Computed values

Sr4Ti3O10 (space group I4/mmm) by r2SCAN+rVV10 => shear modulus 102 GPa, Young's modulus 253 GPa